First-principles data

Task: estimate the r²SCAN result for wurtzite ZnO with Li on 4.17% of the cation sites and Al on 4.17% of the cation sites (stress-free, one quasi-random Zn44Li2Al2O48 cell, uniform polarization reversal through the layered hexagonal structure) (remark: not checked against measurements).
Answer: polarisation switching barrier 107.6 meV per formula unit, end-point energy difference of the switching path (final minus initial) at fixed dopant arrangement -0.9 meV per formula unit and P_sp (half the switching charge along c) 85.3 μC/cm²

Q: What does r²SCAN ΔSCF give for Cu on Ga's site next to interstitial H in zinc-blende GaAs [F-43m] (charge -1, atom: As with 1 Cu at 2.32 Å and 3 Ga at 2.42 Å, 2.3 Å from the defect) (remark: such values missed their lab check; one k-point can split like atoms by about 0.3 eV)?
A: The As 3d binding energy shift with respect to the pristine bulk is -0.66 eV, the As 3d BE shift due to initial-state effects, relative to the perfect lattice is -0.68 eV and the ΔE_B(As 3d) due to final-state effects (vs. the pristine host) is 0.02 eV.

Q: What does rev-vdW-DF2//r²SCAN+rVV10 give for the ligand transfer F* + Si(CH3)3(OCH3) → OCH3* + SiF(CH3)3, which hands OCH3 to a top Zn atom (originally bonded to 4 F and 1 O) on fluorinated wurtzite ZnO (101̄0) surface with an F coverage of 11.9 nm⁻² (1.34 nm² surface cell) (remark: r2SCAN+rVV10 missed its lab check on barriers; a higher saddle may lie on the way; the surface is metastable, as it has a lower form)?
A: The activation energy E_a, referenced to the adsorbed state is 0.62 eV, the energy of the transition state relative to the isolated reactants is -0.05 eV, the barrier for the reverse step, starting from the adsorbed products is 0.86 eV and the effective barrier including desorption, defined as the largest rise from any state to a later state is 0.62 eV.

Task: estimate the B3LYP-D4/C-PCM result for the second transition state in the aqueous cleavage of the Si-O bond of Si(OH)2F-OSi(OH)3 (a cluster model of SiO2) by F⁻ (2 further explicit waters, etchant at 1 mol/L, associative path; at this point: Si-O breaks).
Answer: Si–O(leaving group) distance 2.510 Å and magnitude of the imaginary frequency ν‡ 129 1/cm

Q: What does collision theory for hard spheres 5 Å across give for the vapor-phase conversion of RhCl(CO)₂ and In(CH₃)₃ into Rh(CH₃)(CO)₂ and In(CH₃)₂Cl by exchange of ligands (remark: not checked against measurements; no saddle was found, and the real rate may be far lower; one step's saddle wasn't found in DFT; the pair may be trapped as a complex)?
A: The base-10 logarithm of an upper limit to the limiting high-pressure rate constant k_∞ in cm³ molecule⁻¹ s⁻¹ at 100 °C is -9.6, the base-10 logarithm of an upper limit to the limiting high-pressure rate constant k_∞ in cm³ molecule⁻¹ s⁻¹ at 200 °C is -9.6, the base-10 logarithm of an upper limit to the limiting high-pressure rate constant k_∞ in cm³ molecule⁻¹ s⁻¹ at 300 °C is -9.5 and the base-10 logarithm of an upper limit to the limiting high-pressure rate constant k_∞ in cm³ molecule⁻¹ s⁻¹ at 400 °C is -9.5.

Task: estimate the HISS result for interstitial oxygen near the interface between amorphous HfO₂ and the underlying amorphous InGaZn₄O₇ (0.1 Å from interface 2 on the amorphous InGaZn₄O₇ side, 2 O neighbours at q = +2, 1 Ga, 1 Hf and 1 Zn neighbours at q = -2) (remark: one site in one model; the same calculation in HSE06 missed its lab check).
Answer: ε(+1/0) − E_VBM, a-InGaZn₄O₇ 2.04 eV

Task: estimate the r²SCAN result for the (100) surface of orthorhombic HfSi₂ [Cmcm] (C49 structure, axes c < a < b, 16.5 Å slab, relaxed in the 1×1 cell, a cut that shares one atomic plane's atoms between the two sides, with 1 Hf and 1 Si per cell outermost on one side and 1 Hf and 3 Si per cell on the other, on the side cut with 1 Hf and 1 Si per cell outermost, for the outermost Si atom) (remark: r2SCAN probably overstates the clean faces' magnetism).
Answer: vertical shift from the bulk lattice site (positive towards the vacuum) 0.01 Å, in-plane displacement from the bulk position 0.11 Å, q_Bader -0.50 e, closest Si–Si separation 2.486 Å and magnetic moment on the atom 0.00 Bohr magnetons

Q: What does HSE06 on r²SCAN geometries give for an O atom (bonded to 1 Ga and 2 Zn; 2.83 Å from the defect) at an O vacancy holding one H (charge +1; as H on metal; the missing O was bonded to 2 Ga and 1 Zn; nearest metals Ga at 1.8 Å, Ga at 1.9 Å, Zn at 2.6 Å, Zn at 2.9 Å and Ga at 3.3 Å) in amorphous Ga-Zn oxide (Ga:Zn = 1:1) (remark: such values missed their lab check; a learned potential made the glass; the sign means little, as η is near 1)?
A: The ¹⁷O quadrupole coupling C_Q (eQV_zz/h) is 4.17 MHz.